DFT-r2SCAN run on Hf5Fe4In (P4/mmm) finished: average Bader volume per Hf atom = 14.9 Å^3, average Bader volume per Fe atom = 17.4 Å^3, average Bader volume per In atom = 24.5 Å^3
DFT-HSE06 run on triclinic BrSeU (P-1, No. 2) finished: calculated VBM–CBM gap = 1.7 eV
DFT-r2SCAN run on orthorhombic AlCTa3 (Cmcm, No. 63) finished: average Bader volume per Ta atom = 16.0 Å^3, average Bader volume per Al atom = 14.8 Å^3, average Bader volume per C atom = 11.2 Å^3
DFT-r2SCAN run on Sr6Si2O (P21/c) finished: electron effective mass m_n* (density of states) = 2.6 m_0, N_C (300 K) = 1.1e+20 per cm³, E_CB2 − E_CB1 = 0.00 eV, valence-band hole effective mass = 2.4 m_0, m_dh* = 3.0 m_0, effective density of states in the valence band at 300 K = 1.3e+20 per cm³
DFT-r2SCAN run on rhombohedral Au4InMgSc2 (R-3m, No. 166) finished: average Bader charge of Sc = 1.66 e, average Bader charge of Mg = 1.61 e, average Bader charge of Au = -1.34 e, average Bader charge of In = 0.43 e
DFT-r2SCAN run on monoclinic K2NpO6Rb3 (C2/m, No. 12) finished: ΔE_f = -2.2 eV/atom
DFT-r2SCAN run on hexagonal Ge3O9Rb2Sn (P6_3/m, No. 176) finished: average Bader charge of Rb = 0.89 e, average Bader charge of Sn = 2.69 e, average Bader charge of Ge = 2.48 e, average Bader charge of O = -1.32 e
DFT-r2SCAN run on CaAu2In3 (Pmc21) finished: plasma frequency ω_p = 4.32 eV, √⟨v_F²⟩ = 7.46 ×10⁵ m/s, ρ_0λ product = 20.9 ×10⁻¹⁶ Ω m², ω_p,min = 2.97 eV, maximum plasma frequency = 5.26 eV, figure of merit ρλ along the optimal transport axis = 14.7 ×10⁻¹⁶ Ω m²
DFT-r2SCAN run on orthorhombic CdF8IrNa2 (Cmmm, No. 65) finished: V/N = 14 Å³ per atom
DFT-r2SCAN run on tetragonal In2Pd5Sn (I4/mmm, No. 139) finished: average Bader volume per Pd atom = 17.2 Å^3, average Bader volume per In atom = 15.6 Å^3, average Bader volume per Sn atom = 17.1 Å^3
r²SCAN+rVV10 run on monoclinic Br7Hg3Rb (C2/m, No. 12) finished: effective mass of electrons = 0.41 m_0
DFT-r2SCAN run on tetragonal HfLa3 (I4/mmm, No. 139) finished: electronic density of states N(E_F) with SO coupling = 1.21 per eV per atom, cohesive energy including spin-orbit coupling = 4.18 eV/atom
r²SCAN+rVV10 run on La2SiTe (R-3m) finished: ΔE_f = -1.4 eV/atom
r²SCAN+rVV10 shifted to the HSE06 gap run on RbPuTe2 (R-3m) finished: calculated optical absorption onset relative to E_g = 0.76 eV, direct absorption onset at α = 10 μm⁻¹ = 2.36 eV, direct optical absorption coefficient α at λ = 589 nm = 0.45 per μm, ideal solar cell efficiency for a 0.5 μm thick absorber with direct absorption only = 11.9 %
r²SCAN+U run on quadruple perovskite CeCr4Cu3O12 finished: electric field gradient V_zz at Cu = -11.5 ×10²¹ V/m², quadrupole asymmetry parameter for copper = 0.26, absolute value of the nuclear quadrupole coupling constant of copper = 61.0 MHz, highest NQR transition frequency for Cu = 30.8 MHz, electric field gradient V_zz at Cr = -2.40 ×10²¹ V/m², quadrupole asymmetry parameter for chromium = 0.12
DFT-r2SCAN run on Sr2PdPtO6 (R-3) finished: bulk/shear modulus ratio = 2.83, longitudinal wave speed c_L = 5.60 km/s, speed of sound (transverse waves) = 2.75 km/s, average speed of sound = 3.08 km/s, T_Debye = 396 K, minimum lattice thermal conductivity = 1.2 W/mK
r²SCAN+U run on monoclinic Cl6MgMnNa (C2/c, No. 15) finished: ΔE_f = -1.7 eV/atom
DFT-r2SCAN run on tetragonal BaCl2Hg2O2 (P4/mbm, No. 127) finished: average Bader charge of Ba = 1.65 e, average Bader charge of Hg = 0.93 e, average Bader charge of O = -1.04 e, average Bader charge of Cl = -0.72 e
r²SCAN+rVV10 run on orthorhombic C3H6KO7P (P2_12_12_1, No. 19) finished: occupation n_3p per P atom = 1.1, centre of gravity of the occupied P 3p states with respect to the top of the valence band = -5.51 eV, occupation n_2p per O atom = 4.9, centre of gravity of the occupied O 2p states with respect to the top of the valence band = -3.39 eV
DFT-r2SCAN run on orthorhombic Ho2Rh3Sn5 (Cmc2_1, No. 36) finished: average Bader charge of Ho = 1.58 e, average Bader charge of Rh = -1.19 e, average Bader charge of Sn = 0.09 e
DFT-r2SCAN run on tetragonal B2BaRu2 (I4/mmm, No. 139) finished: average interband dielectric loss factor ε″ over the 800–2500 nm band = 11
DFT-r2SCAN run on Li5AgCl6 (C2/m) finished: occupation n_4d per Ag atom = 9.9, centre of gravity of the occupied Ag 4d states with respect to the top of the valence band = -1.68 eV, occupation n_3p per Cl atom = 5.7, centre of gravity of the occupied Cl 3p states with respect to the top of the valence band = -2.71 eV
r²SCAN+rVV10 run on triclinic C13H20BrNO4 (P-1, No. 2) finished: m_h* (5° from b) = 13 m_0, hole effective mass at 8° from the normal to the ab plane = 21 m_0
r²SCAN+rVV10 run on orthorhombic La3S2Se (Immm, No. 71) finished: shear modulus G = 39.4 GPa, elastic modulus = 102 GPa, Poisson's ratio ν = 0.30, ρ_calc = 5.92 g/cm3, hydrostatic bulk modulus = 83.2 GPa, universal anisotropy index A^U = 3.0